Calculated properties

hydroxylated monoclinic HfO2(-111) with 2.3 terminal OH, 2.3 bridging OH and 2.3 H2O per nm², with Cl2 adsorbed, associative (non-dissociative) adsorption at 0.76 nm⁻² by r2SCAN+rVV10 -> shortest Cl-Hf bond length between adsorbate and surface 2.69 Å, largest change in chlorine-chlorine bond length on adsorption 0.112 Å